Computed values

Compound  Symmetry  Functional  States at Fermi level with spin-orbit coupling [per eV per atom]
V<sub>3</sub>W<sub>4</sub>Mo<sub>4</sub>  C2/m  r2SCAN meta-GGA  0.43